Computed values

With MACE-MPA-0+D3(BJ) (machine-learned potential), we obtain for a sheet of Bi2Sb2Se3TeS2 [Pm] (2 layers) a cleavage energy of 0.37 J/m2.
With PBE+D3(BJ), we obtain for a 2D sheet of tetradymite-type Sb2SeTe2 [R-3m] (layer count 1) a cleavage energy of 0.46 J/m2.
With PBE+D3(BJ), we obtain for a 2D sheet of InSbSe3 [C2/m] (number of layers: 2) a cleavage energy of 0.41 J/m2.
With revPBE+D3(BJ), we obtain for a 2D sheet of PbSnO2 [P4/nmm] (layer count 1) a cleavage energy of 0.60 J/m2.
Calculations on a 2D sheet of 2H-WS2 (number of layers: 3) with vdW-DF2 yield a cleavage energy of 0.33 J/m2.
With LDA, we obtain for a 2D sheet of 1T-TiSe2 (number of layers: 4) a cleavage energy of 0.33 J/m2.
With optB88-vdW, we obtain for a sheet of alpha-TiCl3 [R-3] (2 layers) a cleavage energy of 0.38 J/m2.
Calculations on a sheet of 3R-MoS2 [R3m] (3 layers) with MACE-MPA-0+D3(BJ) (machine-learned potential) yield a cleavage energy of 0.63 J/m2.